{"formula": "amorphous Al₂O₃ bearing OH, reconstructed and then loaded with 7.2 HCl per square nanometre", "case": "recoil ejection of HCl from the surface, kick along the outward normal to the group HCl as a whole, which has no covalent bonds to the surface and whose Cl is outermost, 1.11 nm² cell at 0 K", "xc": "PBEsol on r²SCAN geometries", "remark": "not checked against measurements; a learned potential made the glass", "energy cost of removing a neutral HCl group with both fragment and surface held rigid [eV]": 0.40}